formula, symmetry, case, theory, result
WMo, Cmmm, "(100) surface, 6.3 Å film", EAM (force field), specific surface energy 2.77 J m-2
bcc Fe, -, "(001) facet, 7.0 Å thick", WC, net magnetic moment μ 2.53 μ_B/atom